Computed values

When an O atom (bonded to 1 In, 2 Ga and 1 Zn; 3.60 Å from the defect) at interstitial H (charge +1; as a hydroxyl; nearest metals Ga at 2.5 Å, Zn at 2.5 Å, Zn at 2.7 Å, Ga at 2.7 Å and Ga at 2.8 Å) in am-InGaZnO4 is calculated with LAK on r2SCAN geometries (remark: such values missed their lab check; a learned potential made the glass; includes a lasting rearrangement of the glass), the ¹⁷O C_Q is 2.83 MHz.
When an O atom (in C6H20HfN3O3Sn; bonded to H, Sn and Hf) of the adsorbed product of the step Sn-O-H* + Hf(NMe2)4 → Sn-O-Hf(NMe2)3* + HNMe2 (earlier: SnCl4 binds at O-H and loses Cl as HCl, then H2O replaces the grafted group's Cl with OH, releasing HCl (three times)) on (101) face of alpha-cristobalite SiO2 carrying 4.9 hydroxyls per square nanometre as single silanols (coverage 0.61 per nm²) is calculated with PBEsol ΔSCF on r2SCAN+rVV10 geometries (remark: not checked against measurements; the product may have lower forms), the shift in O 1s core ionisation energy relative to oxygen attached to 2 H in H2O gas is -2.21 eV.
When the Se monovacancy in free-standing puckered SnSe monolayer is calculated with r2SCAN+rVV10 (remark: not checked against measurements), the ΔEf (q = 0, solid Se reference) is 2.17 eV, the E^f(q = 0) at the Sn-rich limit is 1.52 eV and the E^f(q = 0) at the Se-rich limit is 2.17 eV.
We ran rev-vdW-DF2 on r2SCAN+rVV10 geometries on the reaction Si-O + H2O → Si-OH + H-O of one molecule with one Si-O bond in Si4O5N2 in non-crystalline form (at one 1.62 Å bond picked as typical, with the attacked Si bonded to 4 O, and the leaving O to 2 Si at an angle of 128° to the bond) (remark: the same calculation in r2SCAN+rVV10 missed its lab check on reaction energies; a learned potential made the glass; other bonds change too) and found that its E(product) − E(empty glass) − E(free molecule) is 0.56 eV.
When the band of the bend of OH bonded to three Y (the higher in wavenumber of 2 such; 6 modes per cell) on (111)-oriented bixbyite Y2O3 with a hydroxylated surface (bridging OH: 3.1 nm⁻²) (1.9 nm² cell) is calculated with r2SCAN+rVV10 (remark: not checked against measurements), the integrated IR absorption intensity per cell, polarised along the surface normal is 9.1 km/mol.
We ran ωB97M-V//ωB97X-D3(BJ) on the gas-phase dissociation MgCpBr⁻ → MgBr⁻ + Cp (remark: not checked against measurements) and found that its dissociation energy D_0 is 2.21 eV.
When Al(CH3CH(CH2)CH3)2I* → Al(CH3CH(CH2)CH3)2* + I* on the Al-terminated θ-CuAl2(001) surface is calculated with harmonic transition-state theory on rev-vdW-DF2 (remark: this method missed its lab check on barriers), the log10 of the rate constant of the forward reaction in s⁻¹ at 200 °C is 11.2, the log10 of the rate constant of the forward reaction in s⁻¹ at 300 °C is 11.5, the log10 of the rate constant of the forward reaction in s⁻¹ at 400 °C is 11.7, the log10 of the reverse reaction rate per site in s⁻¹ at unit coverages and 300 °C is 12.5 and the log10 of the reactive uptake coefficient per gas-surface collision at T = 300 °C is 0.0.
When diffusion of the Co self-interstitial along the coincidence interface of Si-terminated CoSi2(111) with Si-terminated 3C-SiC(111) (matched at 9:13 surface cells, rotated by 13.9°, SiC strained by 1.5% and 1.5%) is calculated with r2SCAN (remark: this method missed its lab check; an idealized interface; not relaxed in its magnetic state), the segregation energy referenced to the identical defect in bulk CoSi2 (negative values favor segregation) is 0.21 eV.